Calculated properties

HISS run on AgBiF5 [C2/c] finished: DOS near E_F (about ±0.4 eV) = 0.134 states/eV per atom
GGA-PBEsol run on AgTeSe4 [P2/c] finished: DOS near E_F (about ±0.4 eV) = 0.435 states/eV per atom
GGA-PBEsol run on Au₂CaBa [P4/mmm], Zr_Ca, 1/8 substitution finished: DOS near E_F (about ±0.4 eV) = 0.678 states/eV per atom
HSE run on AlGaZnSc [Pmmm] finished: DOS near E_F (about ±0.4 eV) = 0.254 states/eV per atom
DFT-LDA run on Ir2Co [C2/m] finished: DOS near E_F (about ±0.4 eV) = 1.293 states/eV per atom, spin polarisation of the electronic states near the Fermi level = -2.69 %, largest local spin magnetic moment μ_spin = 1.202 μ_B
rSCAN run on MoNb₄HfN₆ [R3], C_N (site 1 of 2), 16.7% C doping finished: DOS near E_F (about ±0.4 eV) = 0.278 states/eV per atom
GGA-PBEsol run on L12 Pt₃Mn [Pm3̄m], Ir_Pt, 4.17% Ir doping finished: DOS near E_F (about ±0.4 eV) = 0.859 states/eV per atom, spin polarisation of the electronic states near the Fermi level = 39.62 %, cell spin magnetic moment = 32.8 μ_B, largest local spin magnetic moment μ_spin = 3.773 μ_B
BEEF-vdW run on Ag₃Ni₄Ru [P1] finished: DOS near E_F (about ±0.4 eV) = 1.307 states/eV per atom, spin polarisation of the electronic states near the Fermi level = -43.09 %, largest local spin magnetic moment μ_spin = 0.606 μ_B
r2SCAN+D3(BJ) run on SnTa₂HfSe₈ [P2/m] finished: DOS near E_F (about ±0.4 eV) = 0.217 states/eV per atom
HSE run on Bi3SeS3 [P21/m], Te substituting for Se, 1 in 4 finished: DOS near E_F (about ±0.4 eV) = 0.199 states/eV per atom
DFT-LDA run on Zn₃Pd₄Mn [Pmmm] finished: DOS near E_F (about ±0.4 eV) = 0.314 states/eV per atom, spin polarisation of the electronic states near the Fermi level = -24.75 %, largest local spin magnetic moment μ_spin = 3.792 μ_B
r²SCAN run on IrMo₃Ta₄ [Pmmm], neutral Va_Ta (next to 2 Ir and 6 Mo), supercell of 32 atoms finished: DOS near E_F (about ±0.4 eV) = 0.626 states/eV per atom
r²SCAN run on Hf4Mn3Ir [Pmmm] finished: DOS near E_F (about ±0.4 eV) = 0.757 states/eV per atom, spin polarisation of the electronic states near the Fermi level = -69.00 %, largest local spin magnetic moment μ_spin = 0.961 μ_B
AM05 run on ZnRhIrSi [F4̄3m] finished: DOS near E_F (about ±0.4 eV) = 0.459 states/eV per atom
GGA-PBEsol run on BiPd₆La [P4/mmm], Au_Pd (next to 4 La and 8 Pd), 1/24 substitution finished: DOS near E_F (about ±0.4 eV) = 0.344 states/eV per atom
HISS run on Sn₃InAu₂ [P6̄m2], Zn_Au (next to 1 Au, 1 In and 6 Sn), 1/12 substitution finished: DOS near E_F (about ±0.4 eV) = 0.376 states/eV per atom
HSE run on AuPd₃Te₈ [C2/m] finished: DOS near E_F (about ±0.4 eV) = 0.400 states/eV per atom
GGA-PBEsol run on AgRhCaSrN [Pmmm] finished: DOS near E_F (about ±0.4 eV) = 0.383 states/eV per atom, G_H = 39.10 GPa, polycrystalline Young's modulus (Hill) = 100.2 GPa, ΔH_mix relative to Ca₂RhAgN (P4/mmm) and Sr₂RhAgN (P4/mmm) = 15.29 meV/atom, Poisson's ratio from the Hill-averaged bulk and shear moduli = 0.281, aggregate compressional wave velocity V_P = 4.699 km/s
HSEsol run on ZnRh₂Sr₃ [R3̄c], neutral Srᵢ, supercell of 24 atoms (remark: doubtful: the average over energy may be far from the value at the Fermi level itself, and can even change the other way) finished: DOS near E_F (about ±0.4 eV) = 0.387 states/eV per atom
GAM run on Ti5TaAl2C4 [P-3m1], neutral Ta vacancy, 48-atom cell finished: DOS near E_F (about ±0.4 eV) = 0.294 states/eV per atom
r2SCAN-L run on Pt₂GeSn [Pmmn] finished: DOS near E_F (about ±0.4 eV) = 0.397 states/eV per atom
r²SCAN run on Cu₂CaP₂ [I4/mmm], As_P, 1/18 substitution finished: DOS near E_F (about ±0.4 eV) = 0.247 states/eV per atom
GGA-PBEsol run on Al₃InB₄As₈ [Cm] (remark: doubtful: it relaxed to a cell whose proportions differ from the given one's by over 8%) finished: DOS near E_F (about ±0.4 eV) = 0.109 states/eV per atom
HISS run on BiSb₂GaTe₆ [Cm], neutral Va_Te (site 4 of 6), supercell of 30 atoms (remark: doubtful: the average over energy may be far from the value at the Fermi level itself, and can even change the other way) finished: DOS near E_F (about ±0.4 eV) = 0.242 states/eV per atom